Crystal	Space group	Method	Energy difference ΔE with respect to the wurtzite phase [meV/atom]
ZnTe	R3m	PET-OMat-S (machine-learned potential)	-1.75
BeO	#216	DFT-PBEsol	7.01